First-principles data

Q: What does r2SCAN give for Ti3Ta5C4 (space group #26)?
A: The net magnetic moment μ is 0.0 μB/atom.

Q: What does r2SCAN give for Sr7In3O2 (space group Cmmm) (remark: the magnetic order is undecided)?
A: The net magnetic moment μ is 0.0 μB/atom.

Task: estimate the r2SCAN result for Sc6Ga2C (space group #225) (remark: the magnetic order is undecided).
Answer: net magnetic moment μ 0.1 μB/atom

In the lab, Co2FeAl (Fm-3m) shows a saturation moment per atom of 1.23 μB (L2_1).
Q: What does r2SCAN give for Co2FeAl (space group #225)?
A: The net magnetic moment μ is 1.3 μB/atom.

Q: What does r2SCAN give for Mn5B6 (space group #65)?
A: The net magnetic moment μ is 1.0 μB/atom.

Q: What does r2SCAN give for LiGaS2 (space group I-42d)?
A: The net magnetic moment μ is 0.0 μB/atom.

Q: What does r2SCAN give for Ta6C2N (space group #162)?
A: The net magnetic moment μ is 0.0 μB/atom.

Q: What does r2SCAN give for HfRu2RhIn2 (space group #123)?
A: The net magnetic moment μ is 0.0 μB/atom.